Within PET-OMat-S (machine-learned potential), CuSn4 (space group No. 152) is found to have a lowest optical-branch frequency at the BZ center (negative for an imaginary mode) of 38.25 cm-1.
AuZn3 (space group Pmm2) was studied in DFT (PBEsol), where its lowest optical-branch frequency at the BZ center (negative for an imaginary mode) equals 73.24 cm-1.
Within DFT (PBEsol), silica (SiO2) (space group No. 136) (constrained to the GeO2 lattice) is found to have a lowest optical-branch frequency at the BZ center (negative for an imaginary mode) of 217.6 cm-1, a mean high-frequency relative permittivity of 3.921, a polarization-averaged long-wavelength refractive index of 1.980 and a Δn (ne − no) of 0.063. Experiment gives unstrained SiO2 (amorphous) an electronic permittivity of 2.13. Experiment gives unstrained SiO2 (phase not stated) a size of the birefringence of 0.009. Experiment gives unstrained SiO2 (quartz) a refractive index of 1.544 (white light).
C4H5N3Se5 (space group P-1) was studied in r2SCAN+D3(BJ), where its lowest optical-branch frequency at the BZ center (negative for an imaginary mode) equals 22.54 cm-1, its mean high-frequency relative permittivity equals 4.846 and its polarization-averaged long-wavelength refractive index equals 2.201.
Within HISS, In2BiS (space group No. 123) is found to have a lowest optical-branch frequency at the BZ center (negative for an imaginary mode) of -106.0 cm-1.
tetragonal lutetium pyrogermanate was studied in DFT (PBEsol), where its lowest optical-branch frequency at the BZ center (negative for an imaginary mode) equals 57.52 cm-1, its mean high-frequency relative permittivity equals 3.877, its polarization-averaged long-wavelength refractive index equals 1.969 and its Δn (ne − no) equals -0.008.
LaBiCu2O4 (space group No. 164) was studied in DFT (PBEsol), where its lowest optical-branch frequency at the BZ center (negative for an imaginary mode) equals 19.06 cm-1.
RhFe3 (space group No. 59) was studied in DFT (PBEsol) (remark: doubtful), where its lowest optical-branch frequency at the BZ center (negative for an imaginary mode) equals 144.5 cm-1.
SrCd2As2 (space group P-3m1) (+1.6% uniaxial strain along [0001], other dimensions held) was studied in DFT (r2SCAN), where its lowest optical-branch frequency at the BZ center (negative for an imaginary mode) equals 59.94 cm-1.
Nb4Ag (space group No. 87) was studied in DFT (PBEsol), where its lowest optical-branch frequency at the BZ center (negative for an imaginary mode) equals 118.2 cm-1.
Within DFT (r2SCAN), rock-salt YN (space group Fm-3m) (+1.6% biaxial strain in the (110) plane) is found to have a lowest optical-branch frequency at the BZ center (negative for an imaginary mode) of 149.0 cm-1.
Within DFT (PBEsol), a sheet of CdBr2 is found to have a lowest optical-branch frequency at the BZ center (negative for an imaginary mode) of 75.47 cm-1.
Within MACE-MPA-0 (machine-learned potential), TaAu5 (space group No. 65) (remark: doubtful: it relaxed to a cell whose proportions differ from the given one's by over 8%) is found to have a lowest optical-branch frequency at the BZ center (negative for an imaginary mode) of 34.97 cm-1.
Ti2TaAl (space group P4/mmm) was studied in EAM (force field) (remark: doubtful: it relaxed to a cell whose proportions differ from the given one's by over 8%), where its lowest optical-branch frequency at the BZ center (negative for an imaginary mode) equals 147.2 cm-1.
Within MACE-MPA-0 (machine-learned potential), Cd3Al2O6 (space group No. 160) is found to have a lowest optical-branch frequency at the BZ center (negative for an imaginary mode) of 22.03 cm-1.
Within SevenNet-l3i5 (machine-learned potential), Ca2ScO3F (space group No. 129) is found to have a lowest optical-branch frequency at the BZ center (negative for an imaginary mode) of -121.2 cm-1.
Cd3HgS2Te2 (space group No. 160) was studied in MACE-MPA-0 (machine-learned potential), where its lowest optical-branch frequency at the BZ center (negative for an imaginary mode) equals 22.68 cm-1.
Within SevenNet-0 (machine-learned potential), Rb2NaFeH6 (space group No. 164) is found to have a lowest optical-branch frequency at the BZ center (negative for an imaginary mode) of 53.14 cm-1.
Within DFT (PBEsol), NbCo2Fe (space group No. 123) (remark: not the ground state) is found to have a lowest optical-branch frequency at the BZ center (negative for an imaginary mode) of 152.8 cm-1.
CBrN (space group No. 107) was studied in PET-MAD-S 1.6+D3(BJ) (machine-learned potential), where its lowest optical-branch frequency at the BZ center (negative for an imaginary mode) equals 120.7 cm-1.
Within hybrid DFT (HSE06), C4H12Cl2CoN20 (space group No. 104) (under 8 GPa pressure) is found to have a lowest optical-branch frequency at the BZ center (negative for an imaginary mode) of 71.73 cm-1.
Within DFT (r2SCAN), Mg3PtAu2 (space group P4/mmm) is found to have a lowest optical-branch frequency at the BZ center (negative for an imaginary mode) of 58.81 cm-1.
Within PET-OMat-S (machine-learned potential), Cr4TiC5 (space group No. 166) is found to have a lowest optical-branch frequency at the BZ center (negative for an imaginary mode) of 91.20 cm-1.
Within HSE06+D3(BJ), C6H3F5O3Se (space group No. 2) is found to have a lowest optical-branch frequency at the BZ center (negative for an imaginary mode) of 18.71 cm-1.